r²SCAN gives a (101)-oriented ErPS surface (#62) (top layer Er, then Er and S, from the bulk band edges) (remark: 4f levels left out) a valence band maximum below the vacuum level of 4.2 eV. HSE gives the (10-10) surface of T2-MgAl2C2 (P-3m1) (ending in half a plane of Mg over AlC, from the bulk band edges) a valence band maximum below the vacuum level of 3.6 eV. HSE gives the (010) surface of Sr4Hf3SnO12 (P-1) (ending in 2 O over SrO, from the bulk band edges) a valence band maximum below the vacuum level of 7.3 eV. HSE predicts that the (11-1) surface of AgHfO(PO4) (C2/c) (ending in Ag over 2 O, from the bulk band edges) has a valence band maximum below the vacuum level of 7.9 eV. HSE gives the (10-14) face of MgPdO3 (magnesium palladium oxide) (#161) (top layer O, then Mg, from the bulk band edges) a valence band maximum below the vacuum level of 6.6 eV. r²SCAN+rVV10 gives the (010) surface of C16H20Cl2FeMnN6O2 (P-1) (ending in H over N, from the bulk band edges) a valence band maximum below the vacuum level of 4.8 eV. r²SCAN gives the (01-11) face of Sr3ZnNb2O9 (strontium zinc niobium oxide) (#164) (top layer SrO (out of Sr3O3), then ZnNb2O6, from the bulk band edges) a valence band maximum below the vacuum level of 4.7 eV. r²SCAN+U predicts that a (001)-oriented Sr2Ni(SeO3)3 surface (#2) (top layer O, then Se, O, O and O, from the bulk band edges) has a valence band maximum below the vacuum level of 7.1 eV. HSE predicts that the (010) surface of C20H31N8O11V3Zn2 (P1) (ending in half a plane of H over N, from the bulk band edges) has a valence band maximum below the vacuum level of 6.7 eV. HSE predicts that the (10-12) face of NiIrF6 (nickel iridium fluoride) (#163) (top layer 2 F, then 2 F, from the bulk band edges) has a valence band maximum below the vacuum level of 9.4 eV. HSE gives a (111)-oriented double perovskite Sr2CoNbO6 surface (#225) (top layer a half layer of Co, then SrO3, from the bulk band edges) a valence band maximum below the vacuum level of 5.9 eV. r²SCAN gives the (0001) face of BZT (Ba3ZnTa2O9) (top layer a half layer of Zn, then Ba, from the bulk band edges) a valence band maximum below the vacuum level of 4.6 eV. r²SCAN predicts that the (10-10) face of BaZnMo2O8 (barium zinc molybdenum oxide) (#164) (top layer O (out of MoO2), then MoO (out of MoO2) and 2 O, from the bulk band edges) has a valence band maximum below the vacuum level of 8.9 eV. HSE predicts that the (111) surface of ScRhZn4 (F-43m) (ending in 3 Zn over Rh, from the bulk band edges) has a valence band maximum below the vacuum level of 3.9 eV. r²SCAN+U gives the (11-1) face of AgCuCrF6 (silver copper chromium fluoride) (#15) (top layer a half layer of Ag, then F and Cu, from the bulk band edges) a valence band maximum below the vacuum level of 6.2 eV. HSE gives a (110)-oriented Cd2TeS surface (#122) (top layer Cd, then TeS, from the bulk band edges) a valence band maximum below the vacuum level of 6.0 eV. r²SCAN gives a (100)-oriented RhSbP surface (#14) (top layer Sb, then Rh, from the bulk band edges) a valence band maximum below the vacuum level of 4.9 eV. r²SCAN+rVV10 predicts that the (10-11) surface of BaSrTeSe (R3m) (ending in half a plane of Te over Sr, from the bulk band edges) has a valence band maximum below the vacuum level of 5.4 eV. HSE predicts that the (010) surface of Y2ScCrS6 (P21/c) (ending in S over S and Y, from the bulk band edges) has a valence band maximum below the vacuum level of 6.4 eV. HSE predicts that the (110) surface of BeSnSb2 (I-42d) (ending in Sb over BeSn, from the bulk band edges) has a valence band maximum below the vacuum level of 4.8 eV. r²SCAN predicts that a (001)-oriented Na2CN2 surface (#12) (top layer Na, then N, from the bulk band edges) has a valence band maximum below the vacuum level of 3.4 eV. HSE predicts that a (001)-oriented Ca2SiO3(OH)2 surface (#61) (top layer a half layer of O, then H, O, Si, Ca, 2 O and H, from the bulk band edges) has a valence band maximum below the vacuum level of 7.6 eV. r²SCAN+U predicts that the (010) face of BiMnVO5 (bismuth manganese vanadium oxide) (#2) (top layer O, then V, from the bulk band edges) has a valence band maximum below the vacuum level of 7.0 eV. HSE gives the (10-11) face of SrIr2P2 (strontium iridium phosphide) (#154) (top layer a half layer of SrIr, then P, from the bulk band edges) a valence band maximum below the vacuum level of 3.9 eV.